Calculated properties

According to DFT-PBEsol, Co2PdNi2 (space group I4/mmm) has a D(E) averaged from about 0.2 eV below to about 0.2 eV above E_F of 1.056 states/eV per atom, an electron spin polarization in an energy window around E_F of -70.24 %, a G_VRH of 108.1 GPa, a Hill Young's modulus E_H of 279.3 GPa, a stiffness matrix element C11 of 404.6 GPa and a stiffness matrix element C12 of 95.29 GPa. According to DFT-r2SCAN, a (11-20)-oriented surface of Ba4Zn2In (space group R-3m) (8.6 Å thick layer) has a D(E) averaged from about 0.2 eV below to about 0.2 eV above E_F of 0.859 states/eV per atom. According to TM, a (11-20)-oriented surface of Bi2AsS (space group R-3m) (4.0 Å thick layer) has a D(E) averaged from about 0.2 eV below to about 0.2 eV above E_F of 0.381 states/eV per atom. According to TM, a (110)-oriented surface of NbW2Si6 (space group I4/mmm) (9.1 Å thick layer) has a D(E) averaged from about 0.2 eV below to about 0.2 eV above E_F of 0.551 states/eV per atom. At the DFT-HSE06 level, a (001)-oriented surface of Ta10Nb (space group C2/m) (7.1 Å thick layer) shows a D(E) averaged from about 0.2 eV below to about 0.2 eV above E_F of 0.698 states/eV per atom. At the DFT-r2SCAN level, TaWS3Se (space group Pm) shows a D(E) averaged from about 0.2 eV below to about 0.2 eV above E_F of 0.352 states/eV per atom. At the optPBE-vdW level, a (001)-oriented surface of Nb2B3 (space group Cmcm) (7.8 Å thick layer) shows a D(E) averaged from about 0.2 eV below to about 0.2 eV above E_F of 0.305 states/eV per atom. At the DFT-HSE06 level, the (100) surface of YPd2Si2 (space group I4/mmm) (10.2 Å film) shows a D(E) averaged from about 0.2 eV below to about 0.2 eV above E_F of 0.466 states/eV per atom. According to BEEF-vdW, the (110) surface of Y3Ru2Zn (space group P4/mmm) (4.8 Å film) (remark: doubtful) has a D(E) averaged from about 0.2 eV below to about 0.2 eV above E_F of 1.049 states/eV per atom. According to r2SCAN+rVV10, the (110) surface of ZrNiCuAl (space group F-43m) (8.6 Å film) has a D(E) averaged from about 0.2 eV below to about 0.2 eV above E_F of 0.598 states/eV per atom. At the r2SCAN+SOC level, the (110) surface of V2RhPt3 (space group Pmm2) (8.7 Å film) shows a D(E) averaged from about 0.2 eV below to about 0.2 eV above E_F of 1.026 states/eV per atom. According to DFT-HSE06, PuIn (space group P4/mmm) has a D(E) averaged from about 0.2 eV below to about 0.2 eV above E_F of 0.602 states/eV per atom, an electron spin polarization in an energy window around E_F of 49.29 % and a maximum local spin moment of 5.252 μB. According to DFT-HSE06, the (010) surface of Au3Sb2 (space group Ibam) (11.3 Å film) has a D(E) averaged from about 0.2 eV below to about 0.2 eV above E_F of 0.341 states/eV per atom. At the DFT-r2SCAN level, a (001)-oriented surface of Mg4ZnIn5 (space group P-1) (13.5 Å thick layer) (remark: doubtful) shows a D(E) averaged from about 0.2 eV below to about 0.2 eV above E_F of 0.374 states/eV per atom. At the DFT-PBEsol level, a (110)-oriented surface of LaZrPd2 (space group P4/mmm) (9.5 Å thick layer) (remark: doubtful) shows a D(E) averaged from about 0.2 eV below to about 0.2 eV above E_F of 0.933 states/eV per atom. At the GAM level, a (100)-oriented surface of CeTiGe (space group P4/nmm) (8.0 Å thick layer) shows a D(E) averaged from about 0.2 eV below to about 0.2 eV above E_F of 2.909 states/eV per atom, an electron spin polarization in an energy window around E_F of 65.07 % and a maximum local spin moment of 1.414 μB.